compound; system; method; remark; result
step in which adsorbed WOF₄ and adsorbed Si react to give adsorbed WOF₃ and adsorbed SiF on W(110); -; rev-vdW-DF2; this method missed its lab check; activation barrier from the separately adsorbed reactants 0.42 eV
reaction Ru(EtCp)* + O* → Ru* + cyclo[C(CH2CH3)(O)CHCHCHCH]* on Ru(0001); -; rev-vdW-DF2; "this method missed its lab check; only an estimate, as no saddle converged"; activation barrier from the separately adsorbed reactants 2.27 eV
TiCl₄* + AlCl₃* ⟶ AlCl₄* + TiCl₃* step at the Al-terminated γ-TiAl (110) slab; -; RPBE//rev-vdW-DF2; close to its periodic image, so may depend on the cell's size; activation barrier from the separately adsorbed reactants 1.17 eV
reaction H₂O* + Cl* → HCl* + OH* on Rh(111) precovered with 6.0 Cl per nm²; slab cell with a surface area of 1.01 nm²; RPBE//rev-vdW-DF2; "the barrier may be too high, as the path starts above the reactants' lowest state; the top lies below the separated reactants or products"; "activation barrier from the separately adsorbed reactants 1.21 eV; reverse activation barrier from the separately adsorbed products -0.05 eV"